Simulation summary

We ran DFT-HSE06 on the point defect O_N in HgCoC4N4Se4 (space group P1) (1 in every 8 substituted) (remark: doubtful) and found that its calculated widest band gap in the vicinity of the Fermi level is 1.157 eV.
When anatase titanium dioxide is calculated with TM, the calculated widest band gap in the vicinity of the Fermi level is 2.269 eV and the calculated E_LUMO − E_HOMO is 2.269 eV. Measurements on TiO2 (I41/amd) find a band gap of 3.2 eV (anatase).
When cotunnite-type stannous chloride (space group Pnma) is calculated with HSE06@PBE, the calculated widest band gap in the vicinity of the Fermi level is 3.919 eV and the calculated E_LUMO − E_HOMO is 3.919 eV. In the lab, SnCl2 (Pnma) shows a band gap of 3.9 eV.
When a neutral Ga-on-Al antisite (site 3 of 3) in Ga5Al3AsSb7 (space group Pmm2) (32-atom cell) is calculated with DFT-HSE06, the calculated widest band gap in the vicinity of the Fermi level is 0.931 eV and the calculated E_LUMO − E_HOMO is 0.931 eV.
When the point defect Cl_S (next to 1 Cr and 2 In) in a sheet of InCrS3 (indium chromium sulfide) (1 in every 12 substituted) is calculated with DFT-HSE06 (remark: doubtful), the calculated widest band gap in the vicinity of the Fermi level is 1.515 eV.
When the point defect V_Hg^{0} (site 4 of 4) in CdHg4As2I4 (space group P21) (44-atom simulation cell) is calculated with DFT-r2SCAN, the calculated widest band gap in the vicinity of the Fermi level is 1.151 eV and the calculated E_LUMO − E_HOMO is 0.087 eV.
When N substituting for O in TeOF2 (space group Pca21) (25% N) is calculated with HSE06+D3(BJ) (remark: doubtful), the calculated widest band gap in the vicinity of the Fermi level is 1.940 eV.
We ran DFT-HSE06 on ordered Rb0.8K0.2F (space group Immm) and found that its calculated widest band gap in the vicinity of the Fermi level is 7.598 eV and its calculated E_LUMO − E_HOMO is 7.598 eV.